First-principles data

With r²SCAN on r²SCAN+rVV10 geometries, we obtain for a surface Ru atom (bonded to 9 Ru, and to O of the adsorbate; 1.2 Å below the adsorbate-free surface's top heavy atom) beside intact adsorbed O2 on 0.25 ML O(hcp)/Ru(0001)-(2×2) (adsorbate coverage of 0.99 per nm²) (remark: at best metastable, as a reacted form is lower) an initial-state Bader charge of Ru (no core hole) of 0.26 e and a final-state partial charge on Ru from Bader analysis, including the charge of the core hole of -0.06 e. With HSE06 on r²SCAN geometries, we obtain for a Ga atom (bonded to 5 O; 3.94 Å from the defect) at interstitial H (charge -1; as a hydroxyl; nearest metals Zn at 2.5 Å, Ga at 2.7 Å, Ga at 2.8 Å, Zn at 2.8 Å and In at 2.9 Å) in non-crystalline InGaZnO4 formed by cooling at 3 kelvin per picosecond (remark: such values missed their lab check; a learned potential made the glass; metals trap two of the electrons, and in HSE06 such forms are almost never as stable as charge +1) a ⁷¹Ga QCC (C_Q) of 22.2 MHz. Calculations on an In atom (neighbours O at 2.08, 2.13, 2.31, 2.40 and 2.61 Å; H at 1.81 Å; nearest metal In at 3.22 Å; 1.81 Å from the defect) at an O vacancy holding one H (charge +1; as H on metal; the missing O was bonded to 3 In; nearest metals In at 1.9 Å, In at 2.3 Å, In at 2.4 Å, In at 3.4 Å and In at 4.0 Å) in am-In2O3 with HSE06 ΔSCF on r²SCAN geometries (remark: not checked against measurements; a learned potential made the glass; without the cell's charged background, about 0.2 eV higher per unit of positive charge) yield an In 3d core-level binding energy shift relative to the In average in the defect-free film of 0.45 eV. With harmonic transition-state theory on optB88-vdW//rev-vdW-DF2, we obtain for CH2* → CH* + H* on Ir(111) precovered with 3.9 C/nm² (supercell area of 1.03 nm²) (remark: the same calculation in rev-vdW-DF2 missed its lab check on clean surfaces' barriers; an adsorbed state may be short-lived; the search may have missed a lower arrangement of the layer) a log10(k1/s⁻¹), forward step, T = 200 °C of 12.4, a log10(k1/s⁻¹), forward step, T = 300 °C of 12.5 and a log10(k1/s⁻¹), forward step, T = 400 °C of 12.6. With DFT-r2SCAN, we obtain for Al-Sc divacancy in Al3Sc (Pm-3m) (remark: not checked against measurements) an Eb for Al vacancy and Sc vacancy (> 0 is attractive) of -0.01 eV. With B2GP-PLYP-D3(BJ)//ωB97X-D3(BJ), we obtain for the gas-phase ion-pair formation e⁻ + ZnEt(NCO) → ZnEt⁺ + NCO⁻ + e⁻ (remark: not checked against measurements) a minimum energy thermochemically required for the reaction at 0 K of 8.00 eV. With PBE0-D3(BJ), we obtain for gaseous SbCl3(PMe3) a Sb-Cl bond length (central atom to ligand) of 2.504 Å, a Sb-P bond length (central atom to ligand) of 2.562 Å, an IAO atomic charge at the Sb centre of 0.95 e and a QTAIM charge on the central Sb of 1.48 e. Calculations on one He atom in Zr2Al2O7 in non-crystalline form with r²SCAN+rVV10 (remark: not checked against measurements; a learned potential made the glass) yield an E(host + gas) − E(host) − E(free gas) at the most stable site (median of 5 cells) of 0.21 eV and a zero-point-corrected solution energy at the lowest-energy site (gas-phase reference, negative when bound, median over 5 cells) of 0.26 eV. With RPBE on rescaled r²SCAN geometries (VASP), we obtain for As on Ag's site at the intrinsic stacking fault on (111) in Ag (Fm-3m, no. 225) (with respect to the same site in the bulk) (remark: not checked against measurements) a segregation energy in a hexagonally stacked layer 1.2 Å from the fault centre of -0.024 eV and an E_seg (cubic stacking, 3.6 Å from the fault midplane) of -0.008 eV. With r²SCAN on PBEsol geometries, we obtain for randomly placed Si vacancies in Mo3Si (Pm-3n, no. 223) (12.0 defects per 100 lattice sites, i.e. 48% of the Si sublattice) a N(EF) of 0.65 states/(eV atom). Calculations on the reaction Ru(tmm)(CO)3 → Ru(tmm)(CO)2* + CO (Ru(tmm)(CO)3 = tricarbonyl(trimethylenemethane)ruthenium) at a full inhibitor layer of benzoic acid (bound by PhCOOH + OH* → C7H5O2* + H2O; 0.7 per nm²) on methylated amorphous SiO2 (a model of SiOCH), with 2.8 Si-CH3 and 1.4 OH per nm² (1.45 nm² cell) with r²SCAN+rVV10 (remark: one patch of a glass that a learned potential made; the slab may have a lower form) yield a Bader partial charge on the reacting O atom in the transition-state structure of -1.67 e, a Bader partial charge on the reacting Ru atom in the transition-state structure of 0.87 e and a Bader partial charge on the reacting C atom in the transition-state structure of 1.15 e. Calculations on the reaction Hf(NMe2)4 → Hf(NMe2)3* + NMe2* (Hf(NMe2)4 = tetrakis(dimethylamido)hafnium) on bare W(110) (1.13 nm² cell) with r²SCAN+rVV10 yield a dTS(Hf–N) of the bond cleaved in the reaction of 2.85 Å and a lower bound on the saddle-point imaginary frequency of 31 1/cm. With transition-state theory on optB88-vdW//r²SCAN+rVV10 (no better than guessing on published processes), we obtain for the initial uptake of RuO4 after the inhibitor trimethoxy(propyl)silane (100 Pa; a full layer wherever it stays) on bare Ru(0001) versus methylated amorphous SiO2 (a model of SiOCH), with 2.8 Si-CH3 and 1.4 OH per nm² (precursor partial pressure 10 Pa) (remark: r2SCAN+rVV10 missed its lab check on sticking probabilities; first steps on ideal surfaces, not a film's selectivity; one patch of a glass that a learned potential made; the slab may have a lower form; this approach missed its lab check on selectivity; uptake on Ru(0001) may be too high; uptake on SiOCH may be too low) an orders of magnitude by which uptake on Ru(0001) is faster than on SiOCH at 150 °C of 12.0, an orders of magnitude by which uptake on Ru(0001) is faster than on SiOCH at 250 °C of 10.5 and an orders of magnitude by which uptake on Ru(0001) is faster than on SiOCH at 350 °C of 9.5. Calculations on the band of the Si-N stretch of NH2 bonded to Si (mixed with the motion of the slab's own bonds; 3 modes per cell) at the reacting site before the step N-H* + MoCl5 → N-MoCl4* + HCl on β-Si3N4(0001) with 6.0 NH2 and 6.0 NH per nm² (1.5 nm² cell) with DFT-PBEsol (remark: not checked against measurements; rough, from few k-points) yield an infrared intensity per cell, sum of the two in-plane polarizations of 150 km/mol. Calculations on YNiGa4 (Cmcm, no. 63) (r2SCAN cell and atomic positions, with b > c > a) with LAK + Boltzmann transport with a constant mean free path (remark: not checked against measurements) yield a three-axis average of the transverse orbital MR at a field-mean free path product of 100 T nm of 2.5 %, a three-axis average of the transverse orbital MR at a field-mean free path product of 1000 T nm of 50 %, an orbital Δρ∥/ρ0 averaged over three axes at Bℓ = 100 T·nm of 1.3 % and an orbital Δρ∥/ρ0 averaged over three axes at Bℓ = 1000 T·nm of 20 %. Calculations on Ni2TiIn (Fm-3m) (r2SCAN structure) with r²SCAN + SOC + Boltzmann transport with a constant mean free path (remark: not checked against measurements; the lattice has imaginary phonons at 295 K in one or more functionals) yield a three-axis average of the transverse orbital MR at a field-mean free path product of 100 T nm of 1.3 %, a three-axis average of the transverse orbital MR at a field-mean free path product of 1000 T nm of 39 %, an orbital Δρ∥/ρ0 averaged over three axes at Bℓ = 100 T·nm of 0.85 % and an orbital Δρ∥/ρ0 averaged over three axes at Bℓ = 1000 T·nm of 14 %. With r²SCAN + SOC, we obtain for Ni3Ti-type HfPd3 (r2SCAN lattice parameters and atomic positions) a ballistic conductance per unit area across the (0001) plane of 0.245 ×10¹⁵ S/m², a ballistic conductance per unit area across the (10-10) plane of 0.175 ×10¹⁵ S/m², a ballistic conductance per unit area across the (11-20) plane of 0.172 ×10¹⁵ S/m² and a ballistic conductance per unit area across the (10-11) plane of 0.185 ×10¹⁵ S/m². Calculations on a Ga atom (bonded to 5 O at 1.80 to 2.34 Å) in amorphous In-Ga oxide (In:Ga = 1:2) (defect-free, quenched sample 2) with HSE06 on r²SCAN geometries (remark: such values missed their lab check; a learned potential made the glass; the sign means little, as η is near 1) yield a ⁷¹Ga QCC (C_Q) of -24.6 MHz. With ωB97M-V//ωB97X-D3(BJ), we obtain for the gas-phase dissociative ionization e⁻ + Hf(EtCp)(NMe2) → Hf(NMe2) + EtCp⁺ + 2 e⁻ (remark: not checked against measurements; spin-contaminated; a ground state's spin is unsure) a minimum energy thermochemically required for the reaction at 0 K of 12.08 eV. Calculations on near-interfacial In-site Sn in a heterostructure of amorphous Al2O3 on bixbyite-phase In2O3(001) (6.6 Å deep in bixbyite-phase In2O3, relative to interface 1) with HISS (remark: one site in one model; shallow levels aren't counted) yield a lowest-energy charge state throughout the gap of In2O3 (bixbyite) of 1 e. With DFT-r2SCAN, we obtain for a free-standing 0.48 nm diameter [111] nanowire of Cu (Fm-3m) (10 atoms per repeat) a broken-bond fraction of the ideal bulk-truncated structure (bulk bonds ≤ 3.03 Å) of 50 % and a proportion of under-coordinated atoms in the unrelaxed, as-cut geometry of 100 %. With harmonic transition-state theory on rev-vdW-DF2, we obtain for the reaction tmeda* → CH3N(CH2)CH2CH2N(CH3)CH3* + H* on Al/Co-terminated CoAl(110) (tmeda: tetramethylethylenediamine) (remark: this method missed its lab check on barriers) a log10(k1/s⁻¹), forward step, T = 200 °C of 7.5, a log10(k1/s⁻¹), forward step, T = 300 °C of 8.4, a log10(k1/s⁻¹), forward step, T = 400 °C of 9.1, a log10 kb (s⁻¹ per site, unit coverages) at 300 °C of 2.1 and a log₁₀ of the surface reaction probability per collision from the gas phase at 300 °C of 0.0. Calculations on the reaction Al(Me-amd)(C2H5)* → Al(Me-amd)* + C2H5* on Al-terminated RuAl(100) (Me-amd: N,N'-dimethylacetamidinate) with rev-vdW-DF2 yield a transition-state Al–C bond length for the bond being broken of 3.62 Å, a magnitude of the imaginary frequency at the transition state in the rigid-slab approximation of 187 1/cm, a Q_ads^TS (Bader, net) of -1.18 e and an E_ZPE(TS) − E_ZPE(IS) of -0.05 eV. With r²SCAN on HSE06 geometries, we obtain for a titanium interstitial defect (Ti_i) in wurtzite GaN (P63mc, no. 186) (charge +2, spin 1, about C3v symmetry, nucleus: Ga with 4 N at 1.94 to 1.98 Å, 3.79 Å from the atom with the most spin, mean of 3 alike) (remark: the isotropic part lacks core polarization; in a test radical the isotropic part was over 25% off the all-electron value) an A_iso(⁶⁹Ga) of 12.3 MHz and a Ga-69 dipolar hyperfine constant A_dip (A∥ = A_iso + 2A_dip) of 0.41 MHz.